Computed values

With HSE06 on r2SCAN+rVV10 geometries, we obtain for orthorhombic HfO$_2$ (Pbcn, nonpolar) doped with 3.12 cation% Ta and 1.56 anion% N (fully relaxed, single Hf$_{31}$TaO$_{63}$N SQS) (remark: not checked against measurements) an energy relative to the polar Pca21 phase of -8.6 meV per formula unit.
Calculations on the C$_{Si}$-N$_{O}$ associate in α-quartz silica (charge -1, atom: Si with 1 N at 1.63 Å and 3 O at 1.65 to 1.66 Å, 1.6 Å from the defect) with PBEsol ΔSCF on r2SCAN geometries (remark: such values missed their lab check; the frozen core may make Si's shifts 10 to 20% too large) yield a core-level Si 2p binding-energy shift (relative to the perfect crystal) of -1.91 eV.
With harmonic transition-state theory on RPBE//rev-vdW-DF2, we obtain for the reaction Ru(EtCp)* → Ru(cyclo[C(CH2CH2)CHCHCHCH])* + H* on Ru(10-11) a log10 of the forward rate constant in s⁻¹ (200 °C) of 4.8, a log10 of the forward rate constant in s⁻¹ (300 °C) of 6.1, a log10 of the forward rate constant in s⁻¹ (400 °C) of 7.0 and a log10 of the backward rate constant in s⁻¹ (300 °C, per site at unit coverages) of 6.9.
With r2SCAN, we obtain for Y on Si's site in diamond cubic Si (Fd-3m) (net spin 0 μB at charge +1 and 1 μB at charge 0) a mass-weighted displacement ΔQ between the charge states (+1/0) of 4.69 amu^½ Å and a largest displacement of an atom between the charge states (+1/0) of 0.39 Å.
With r2SCAN-D4//ωB97X-D3(BJ), we obtain for the gas-phase ion-pair formation e⁻ + NbFCl → NbCl⁺ + F⁻ + e⁻ (remark: not checked against measurements) a thermochemical threshold energy at 0 K of 10.43 eV.
With PBEsol + non-self-consistent spin-orbit coupling on rescaled r2SCAN geometries, we obtain for a free-standing 0.56 nm thick (111) film of PtAl (P213) (8 atomic layers, unlike faces with the top one Pt-terminated and cut 0.87 Å above the next Al layer, 300 K, current along [1-21]) (remark: not checked against measurements) a ballistic conductance per width of 2.76 G₀/nm, a ballistic conductance per cross-sectional area of 0.380 ×10¹⁵ S/m², a ratio to the bulk's ballistic conductance per area of 1.89 and a ratio to the bulk's conductivity (at the same constant relaxation time) of 1.31.
Calculations on CH$_2$CH* dissociation to C$_2$H$_2$* + H* at the (111) surface of rhodium with harmonic transition-state theory on optB88-vdW//rev-vdW-DF2 (remark: the same calculation in rev-vdW-DF2 missed its lab check on barriers) yield a log10 of the forward rate constant in s⁻¹ (200 °C) of 10.8, a log10 of the forward rate constant in s⁻¹ (300 °C) of 11.2, a log10 of the forward rate constant in s⁻¹ (400 °C) of 11.5 and a log10 of the backward rate constant in s⁻¹ (300 °C, per site at unit coverages) of 7.3.
With HSE06 ΔSCF on r2SCAN+rVV10 geometries, we obtain for a C atom (in a molecule with no bond to the surface; bonded to 3 C and Ru; one of 2 alike) of intact adsorbed Ru(EtCp)2 on OH-terminated amorphous InGaZnO$_4$ (6.9 OH nm⁻²) (coverage 0.86 × 10¹⁴ cm⁻²) (remark: its lab check passed, but had no case like this; one small patch, and a learned potential made the glass; the surface is metastable, as it has a lower form) a core-level C 1s binding energy (from the vacuum level of the adsorbate-free surface, calibrated to one measured line) of 289.67 eV.